{"formula": "monoclinic Te₄TiZr", "sg": "P2/m", "case": "(100) plane strained biaxially by +2.4%, remaining dimensions unchanged", "xc": "HSE06+D3(BJ)", "remark": "doubtful: the average over energy may be far from the value at the Fermi level itself, and can even change the other way", "density of states within about 0.2 eV of the Fermi energy [states/eV per atom]": 0.170}
{"formula": "rhombohedral CSi₈Sn", "sg": "R3m", "case": "under uniaxial strain of -2.4% in the [112̄0] direction", "xc": "DFT (PBEsol)", "density of states within about 0.2 eV of the Fermi energy [states/eV per atom]": 0.131, "E_strain [meV atom⁻¹]": 4.323, "tension-positive uniaxial stress [GPa]": -2.850}
{"formula": "hexagonal MoS₂Te₂Zr", "sg": "P6̄m2", "xc": "r2SCAN+rVV10", "density of states within about 0.2 eV of the Fermi energy [states/eV per atom]": 0.554}
{"formula": "orthorhombic CuSn₂Te₃", "sg": "Immm", "case": "lattice parameters set to AgSn₂Te₃ values", "xc": "DFT-LDA", "density of states within about 0.2 eV of the Fermi energy [states/eV per atom]": 0.482}
{"formula": "rhombohedral Ir₃Se₄", "sg": "R3̄m", "xc": "TM", "density of states within about 0.2 eV of the Fermi energy [states/eV per atom]": 0.769}
{"formula": "ScCu2Si2", "sg": "I4/mmm", "case": "at 16 GPa", "xc": "v2-sregTM", "density of states within about 0.2 eV of the Fermi energy [states/eV per atom]": 0.219}
{"formula": "monoclinic Rh₇Sn₃", "sg": "C2/m", "case": "external pressure of 6 GPa", "xc": "revTPSS", "density of states within about 0.2 eV of the Fermi energy [states/eV per atom]": 0.588}
{"formula": "orthorhombic SSn₃", "sg": "Pmm2", "xc": "DFT (PBEsol)", "remark": "doubtful: the k-mesh, or the interpolation on it, may be too coarse", "density of states within about 0.2 eV of the Fermi energy [states/eV per atom]": 0.399, "⟨v_F⟩ [10⁵ m/s]": 7.009}
{"formula": "monoclinic AuNiSn₂", "sg": "P2₁/m", "xc": "r2SCAN meta-GGA", "density of states within about 0.2 eV of the Fermi energy [states/eV per atom]": 0.321}
{"formula": "tetragonal Pt₂TaTi", "sg": "P4/mmm", "xc": "LDA (VWN)", "density of states within about 0.2 eV of the Fermi energy [states/eV per atom]": 1.105, "⟨v_F⟩ [10⁵ m/s]": 4.314}
{"formula": "epsilon-Cu3Sn", "sg": "Pmmn", "case": "-2.4% uniaxial strain along [010]", "xc": "WC", "density of states within about 0.2 eV of the Fermi energy [states/eV per atom]": 0.265}
{"formula": "orthorhombic Ca₂Ga₃LaPdPt₂", "sg": "Amm2", "case": "external pressure of 6 GPa", "xc": "WC", "density of states within about 0.2 eV of the Fermi energy [states/eV per atom]": 0.534}
{"formula": "tetragonal MnOY₃", "sg": "P4/mbm", "xc": "v2-sregTM", "density of states within about 0.2 eV of the Fermi energy [states/eV per atom]": 0.891, "degree of spin polarisation around E_F [%]": -13.85, "largest local spin magnetic moment μ_spin [μ_B]": 3.764}
{"formula": "orthorhombic CdZn₅", "sg": "Cmmm", "xc": "WC", "density of states within about 0.2 eV of the Fermi energy [states/eV per atom]": 0.299}
{"formula": "monoclinic AsGeSc₄Te₂", "sg": "P2/m", "xc": "r2SCAN meta-GGA", "density of states within about 0.2 eV of the Fermi energy [states/eV per atom]": 0.326, "G_H [GPa]": 49.97, "Hill-averaged Young's modulus [GPa]": 122.8, "polycrystalline Poisson's ratio ν (Hill average)": 0.229, "aggregate compressional wave velocity V_P [km s⁻¹]": 5.216, "speed of sound (shear waves, polycrystal) [km s⁻¹]": 3.092}
{"formula": "Co2FeNiS6", "sg": "R3", "case": "+0.75% uniaxial strain along [0001]", "xc": "DFT-LDA", "density of states within about 0.2 eV of the Fermi energy [states/eV per atom]": 0.450}